compound, space group, system, functional, remark, result
diamond cubic Si, Fd-3m, "interstitial N, charge 0, Cs symmetry, local vibrational mode: the 3rd highest of 4, mostly of atoms other than the defect's N", r2SCAN, -, isotope shift of the harmonic wavenumber (³⁰Si in place of ²⁸Si at a Si 1.73 Å from the defect's N) -8.3 cm-1
monoclinic HfO2, P21/c, "C on O's site next to Y on Hf's site, charge 0, at a 3-fold site of O, C1 symmetry, local vibrational mode: the only one", r2SCAN, "its lab check passed, but had no case like this", isotope shift of the harmonic wavenumber (¹³C in place of ¹²C at the defect's C) -24.2 cm-1; isotope shift of the harmonic wavenumber (¹⁸O in place of ¹⁶O at an O 1.48 Å from the defect's C) -9.5 cm-1